Computed values

Mn3Ti3Te2O16 [Cm, monoclinic] / DFT-HSE06 / calculated lowest direct bandgap 1.78 eV / calculated band gap in the presence of spin-orbit coupling 1.71 eV
Ca2Pt4Ge3P [P-4m2, tetragonal] / DFT-r2SCAN / Fermi-level DOS including spin-orbit effects 0.45 per eV per atom